DFT results

At the r2SCAN+U level, Rb2AgFeF6 (Fm-3m) shows a computed bandgap energy of 2.1 eV. At the DFT-HSE06 level, CdRhPuO6 (P-31c) shows a computed bandgap energy of 1.7 eV. At the DFT-HSE06 level, CoCrV4O12 (P1) shows a computed bandgap energy of 1.6 eV. According to r2SCAN+U, CoO (R-3m) has a computed bandgap energy of 2.7 eV. At the DFT-HSE06 level, FrNbF6 (P42/mcm) shows a computed bandgap energy of 7.6 eV. At the DFT-r2SCAN level, RhGeF6 (P-1) shows a computed bandgap energy of 1.3 eV. According to DFT-r2SCAN, BaPt2Ga2 (P21/c) has a computed bandgap energy of 0.0 eV. At the DFT-HSE06 level, LiInAs (P-3m1) shows a computed bandgap energy of 0.4 eV. According to r2SCAN+rVV10, C10H18N2O6 (P21) has a computed bandgap energy of 3.0 eV. According to r2SCAN+rVV10, KSn(C2O4)F (P21/c) has a computed bandgap energy of 2.8 eV. According to DFT-r2SCAN, ThIr2Zn2 (P4/mmm) has a computed bandgap energy of 0.0 eV. According to DFT-HSE06, Ba4InBi (C2/c) has a computed bandgap energy of 0.0 eV. According to DFT-HSE06, Am2O2At (C2/m) has a computed bandgap energy of 0.3 eV. At the r2SCAN+rVV10 level, TlGa5I6 (C2/m) shows a computed bandgap energy of 1.6 eV. At the DFT-HSE06 level, Ce3Cu4Ge4 (Immm) shows a computed bandgap energy of 0.0 eV. At the GW (G0W0 from r2SCAN) level, MgZn2Te3 (Cc) shows a computed bandgap energy of 3.0 eV.